compound & symmetry & functional & result \\
\hline
HfNb$_{3}$ intermetallic & P2/m & PBEsol & lattice constant a 2.921 Å; lattice constant b 4.617 Å; lattice constant c 5.534 Å; density 10.35 g/cm³; mean distance to the nearest neighbour 2.818 Å; β of the conventional cell 100.6 ° \\
potassium silver chloride (KAgCl$_{2}$) & P$\bar{3}$m1 & PBEsol & formation energy -1.16 eV/atom \\